Computed values

GaBN2 (#156), (11-20) slab, 4.3 Å thick; AM05; ionization energy 5.06 eV
Sc3Zr, (0001)-oriented film, thickness ~8 Å, Y replacing the outermost Sc atoms; DFT-PBEsol; density of states within about 0.2 eV of the Fermi level 1.558 states/eV per atom